DFT results

Compound; Symmetry; Case; Method; Remark; Surface energy [J/m²]
Sc-Fe-Rh compound Sc4FeRh3; I4/mmm, No. 139; (100) surface plane, thickness t = 8.9 Å; PET-OMat-S (machine-learned potential); -; 1.6
W-Co-Pt compound WCoPt; Imm2, No. 44; (110) surface plane, thickness t = 10.9 Å; PBEsol; -; 2.6
lithium scandium iridium antimonide (LiScIrSb); F-43m, No. 216; (110) surface plane, thickness t = 9.0 Å; PET-OMAD-S (machine-learned potential); -; 1.1
In2Al2AsSb3; P3m1, No. 156; (11-20) surface plane, thickness t = 11.0 Å; LDA; doubtful: it includes the strain energy of another functional's geometry; 0.6
CuInTe2; Pmn21; (100) surface, 4.4 Å film; PBEsol; -; 0.3
vanadium silicide (V5Si); Cmmm, No. 65; (100) surface plane, thickness t = 4.1 Å; r2SCAN+D3(BJ); -; 3.0
Ru2GeSi; P21, No. 4; (001) surface plane, thickness t = 4.8 Å; r2SCAN; -; 2.2
Sr-Pt-In compound Sr2Pt2In; C2/c, No. 15; (100) surface plane, thickness t = 19.9 Å; r2SCAN+D3(BJ)-ATM; doubtful: it includes the strain energy of another functional's geometry; 1.0
Mg5S4Se; I4/mmm; (100) surface, 5.6 Å film; r2SCAN; -; 1.1
Cu-Al compound Cu6Al; R-3m, No. 166; (11-20) surface plane, thickness t = 6.5 Å; r2SCAN+D3(BJ)-ATM; doubtful: it includes the strain energy of another functional's geometry; 1.8
Ag-Cu-Zn compound AgCu5Zn4; P4/mmm, No. 123; (110) surface plane, thickness t = 4.2 Å; r2SCAN+rVV10; doubtful: the cells may differ in a second way, such as a distortion that only some of them made, so their differences needn't come from the stated change; 1.4
Ag-Cu-Al compound AgCu2Al4; R-3m, No. 166; (0001) surface plane, thickness t = 15.3 Å; SG4; doubtful: it includes the strain energy of another functional's geometry; 1.0
titanium hafnium niobium carbide (TiHf2NbC4); R3m, No. 160; (11-20) surface plane, thickness t = 4.8 Å; PBEsol; -; 3.8
indium gallium oxide (InGaO2); R-3m, No. 166; (11-20) surface plane, thickness t = 9.0 Å; r2SCAN+D3(BJ)-ATM; doubtful: it includes the strain energy of another functional's geometry; 1.5
vanadium tin sulfide (VSnS4); P21/c, No. 14; (001) surface plane, thickness t = 9.3 Å; PET-OMat-S (machine-learned potential); -; 0.2
cesium gallium fluoride (Cs3GaF6); R-3, No. 148; (11-20) surface plane, thickness t = 13.4 Å; PET-MAD-S 1.6 (machine-learned potential); -; 0.3